DFT results

According to DFT-r2SCAN, a vaterite-type lutetium borate(010) slab (C2/c) has a γ_surf of 0.9 J m-2.